## CaRhF6 in R-3m
PBEsol results
density of states within about 0.2 eV of the Fermi level: 0.779 states/eV per atom
spin polarisation near the Fermi level: -96.30 %
largest spin moment on one atom: 0.648 μB

## Cu3Sn2Sb in P4/mmm
PBEsol+SOC results
remark: doubtful
density of states within about 0.2 eV of the Fermi level: 0.400 states/eV per atom